{"formula": "WCoNi2Ge2", "sg": "P4mm", "case": "on the lattice of WPdNi2Ge2", "xc": "HISS", "density of states within about 0.2 eV of the Fermi level [states/eV per atom]": 0.230, "spin polarisation near the Fermi level [%]": -53.43, "largest spin moment on one atom [μB]": 2.354}
{"formula": "tetragonal Ga₄Si₂TeSe", "sg": "I4̄, no. 82", "case": "at 1 GPa", "xc": "HSE06 hybrid DFT", "lattice constant a [Å]": 5.773, "lattice constant c [Å]": 11.61, "density [g/cm³]": 4.650, "mean distance to the nearest neighbour [Å]": 2.445, "shortest distance from Si to its first shell of neighbours [Å]": 2.379, "longest distance from Si to its first shell of neighbours [Å]": 2.398}
{"formula": "tetragonal neptunium tetrabromide (NpBr₄)", "sg": "I4₁/amd, no. 141", "case": "+2.25% biaxial strain in the (100) plane", "xc": "GGA-PBEsol", "magnetic moment [μB/atom]": 0.6}
{"formula": "N-niobium pentoxide", "sg": "C2/m, no. 12", "case": "-3.6% biaxial strain in the (001) plane, other dimensions held", "xc": "PET-OMat-S (machine-learned potential)", "energy relative to the unstrained cell [meV/atom]": 44.20, "mean in-plane stress, positive in tension [GPa]": -13.00}